Calculated properties

We ran r2SCAN meta-GGA on an O atom (bonded to 1 In and 3 Ga at 1.93 to 2.26 Å) in amorphous In-Ga-O with In:Ga = 1:5 (defect-free, quenched sample 4) (remark: such values missed their lab check; a learned potential made the glass) and found that its ¹⁷O quadrupole coupling constant (C_Q) is -1.48 MHz and its η_Q is 0.24.
When the (Li_Zn + Li_Zn) complex in zinc-blende ZnSe [F4̄3m] (charge 0, Cs symmetry, atom: the defect's Li with the shorter distance to its nearest Se, with 4 Se as neighbours) is calculated with r2SCAN meta-GGA, the largest eigenvalue of the on-site force-constant matrix (all other atoms held fixed) is 6.18 eV/Å², the on-site force constant along the intermediate principal axis (all other atoms fixed) is 4.43 eV/Å² and the on-site IFC (softest axis, other atoms fixed) is 0.83 eV/Å².
When Ga on Al's site next to a vacancy of O in alpha-Al2O3 [R-3c] (net spin 0 μB at charge 0 and 1 μB at charge -1) is calculated with DD-r²SCAN, the generalized coordinate change ΔQ, charge states 0/-1 is 3.04 amu^½ Å and the largest atomic displacement between the 0 and -1 charge states is 0.29 angstrom.
We ran LAK ΔSCF on r²SCAN geometries on an In atom (neighbours O at 2.04, 2.09, 2.09, 2.21 and 2.26 Å; nearest metal Zn at 2.94 Å; 2.78 Å from the defect) at interstitial H (charge +1; as a hydroxyl; nearest metals Zn at 2.3 Å, Zn at 2.4 Å, Zn at 2.5 Å, In at 2.6 Å and Zn at 2.7 Å) in amorphous In-Zn oxide (In:Zn = 1:2) (remark: not checked against measurements; a learned potential made the glass; includes a lasting rearrangement of the glass; without the cell's charged background, about 0.2 eV higher per unit of positive charge) and found that its In 3d core-level shift (CLS) from the mean In binding energy in the pristine film is 0.12 eV.
We ran r²SCAN+rVV10 + transition-state theory with a kT/h prefactor on a Ga dangling bond (backed by three N) near the interface of SiO2 on the polar faces of GaN (0.7 Å into the GaN from interface 1, the Ga face, (0001), of GaN against SiO2, total charge 0, reaction: among the atoms of Ga-F + H2O, a step that breaks Ga-O, Ga-F and O-H and forms Ga-O, Ga-O and F-H) (remark: one path at one site in one model; a more direct path may be much lower; an end point may not be fully relaxed; may include a change elsewhere in the stack; not checked against measurements) and found that its decadic logarithm of the forward rate constant in 1/s, corrected for zero-point energy, at 125 °C is -4.0 and its decadic logarithm of the forward rate constant in 1/s, corrected for zero-point energy, at 400 °C is 3.1.
When Zn on Si's site next to interstitial C in diamond cubic Si [Fd-3m] (net spin 1 μB at charge -1 and 0 μB at charge -2, in a metastable form at charge -1) is calculated with r2SCAN meta-GGA (remark: the same atoms are lower as another defect; such values missed their lab check), the E_rel (q = -1, from the q = -2 geometry) is 0.08 eV, the Huang–Rhys factor S for relaxation in charge state -1 from the geometry of charge state -2 is 2.6, the effective phonon energy at charge -1, -1/-2 configuration coordinate is 30 meV, the E_rel (q = -2, from the q = -1 geometry) is 0.08 eV, the Huang–Rhys factor S for relaxation in charge state -2 from the geometry of charge state -1 is 2.6 and the effective phonon energy at charge -2, -1/-2 configuration coordinate is 30 meV.
When the ligand transfer F* + B(CH3)3 → CH3* + BF(CH3)2, which hands CH3 to a top Si atom (originally bonded to 3 O and 1 F) on amorphous SiO2 with 4.1 F per nm² (1.45 nm² cell) is calculated with r²SCAN+rVV10 (remark: one patch of a glass that a learned potential made; the surface is metastable, as it has a lower form), the zero-point energy correction to the activation barrier, relative to the adsorbed state is 0.01 eV, the ZPE(TS) − ZPE(separated reactants) is 0.06 eV, the zero-point energy change upon adsorption prior to reaction is 0.05 eV and the ΔZPE of reaction (separated reactants → separated products) is 0.01 eV.
When gaseous Y(NCO)3 (name: tris(isocyanato)yttrium) is calculated with binary-encounter-Bethe (BEB) theory on G0W0 levels//ωB97X-D3(BJ) (remark: not checked against measurements), the total electron-impact ionization cross section at 100 eV is 17.9 Å², the total electron-impact ionization cross section at 200 eV is 15.1 Å², the total electron-impact ionization cross section at 500 eV is 9.30 Å² and the total electron-impact ionization cross section at 1000 eV is 5.75 Å².
We ran HSE06 hybrid DFT on the (F_O + Ti_Hf) complex in ordered Hf₀.₅Zr₀.₅O₂ [Pc] (polar orthorhombic phase, Hf and Zr in alternate (001) planes, charge -1, spin 1, on the O site with 2 Hf and 1 Zr at a mean 2.11 Å, about C1 symmetry, nucleus: Ti with 6 O at 2.16 to 2.40 Å and 1 F at 2.19 Å, part of the defect and with the most spin) (remark: transition-metal guests' couplings missed their lab check; much of the isotropic part may be the PAW potential's error; the orbital term is left out, and may be large) and found that its isotropic hyperfine parameter a for ⁴⁷Ti is 42.6 MHz.
When a surface Al atom (bonded to 3 N, and to F of the adsorbate; 0.1 Å above the adsorbate-free surface's top heavy atom; one of 2 alike) beside reacted BF3 (split into BF2 (on Al and N) and F (on Al)) on pristine AlN (101̄0) facet (coverage 1.08 per nm²) is calculated with r²SCAN+rVV10 (remark: other products may be lower), the shortest Al-N bond distance is 1.87 angstrom, the length of the longest aluminum–nitrogen bond is 1.97 angstrom and the interatomic distance of the Al-F bond (substrate to adsorbate) is 1.66 angstrom.
We ran r²SCAN+rVV10//rev-vdW-DF2 on the sublimation 1/2 Zn2(C9H18NO)2(Et)2(s) → ZnC11H23NO(g) (C9H18NO has SMILES CC1(C)CCCC(C)(C)N1[O-]) (molecular crystal, space group P-1, 1 formula unit per primitive cell, an ordered model of a disordered crystal) (remark: the same calculation in rev-vdW-DF2 missed its lab check on differences between like compounds) and found that its static-lattice sublimation energy is 137.0 kJ mol⁻¹ and its ΔH_sub(298 K) is 133.7 kJ mol⁻¹.
When the band of the S-H stretch of hydrogen-bonded SH2 bonded to Zn (the lower in wavenumber of 2 such; one mode per cell) on (110) face of zinc-blende ZnS covered with one H₂S per outermost zinc atom, with one in three molecules dissociated into SH and H (1.2 nm² cell) is calculated with r²SCAN+rVV10 (remark: not checked against measurements), the absolute IR intensity A per cell (E-field perpendicular to the surface) is 0.1 km/mol.